Computed values

r²SCAN gives trigonal Ru₂CoAl₃ [P-3m1] a lattice parameter a of 4.152 Å and a lattice constant c of 5.092 Å.
MACE-MPA-0 (machine-learned potential) predicts that the point defect V_Ta⁰ (site 2 of 2) in hexagonal ordered Ta₀.₇₅Nb₀.₂₅Co₃ [P-6m2] (48-atom simulation cell, with respect to the elemental phases) has a formation energy E_f of 4.18 eV.
MS-B86bl predicts that tetragonal Rh₄Co [I4/mmm] has a magnetization M of 0.49 μB per atom.
r2SCAN+SOC gives the point defect Na_W in ε-Fe2N-type W₂C (substituted fraction x = 1/18) a substitution energy E_sub of 1.46 eV.